Computed values

Ti at the Σ3 (112)[1-10] symmetric tilt grain boundary (coherent twin) in bcc W, 1.36 solute atoms per nm² by DFT (PBEsol) (remark: the same calculation in r2SCAN missed its lab check; the solute's site lies off the boundary plane) -> E_seg at the most stable site (reference: most stable site in bulk W, negative = bound) 0.20 eV